Simulation summary

clean (110) surface of tungsten in comparison with amorphous SiO2 bearing 4.1 OH per square nanometer, initial uptake of HfCl4 after the inhibitor benzaldehyde (100 Pa; a layer with a one-molecule gap in each cell wherever it stays), gas-phase precursor at a pressure of 10 Pa by transition-state theory on r2SCAN+rVV10 (no better than guessing on published processes) (remark: this method missed its lab check on sticking probabilities; first steps on ideal surfaces, not a film's selectivity; one patch of a glass that a learned potential made; the slab has a lower form; this approach missed its lab check on selectivity; uptake on W(110) may be too high) -> base-10 logarithm of the uptake rate on W(110) relative to SiO2 at 150 °C 0.0, base-10 logarithm of the uptake rate on W(110) relative to SiO2 at 250 °C 0.0, base-10 logarithm of the uptake rate on W(110) relative to SiO2 at 350 °C 0.0